glassy Al2HfO5, O-site vacancy
functional: HSE06 hybrid DFT
remark: this method missed its lab check; a learned potential made the glass; only 5 of 12 sites gave a value
site-to-site standard deviation of the vertical transition level (-1 → -2) relative to the valence band maximum: 0.27 eV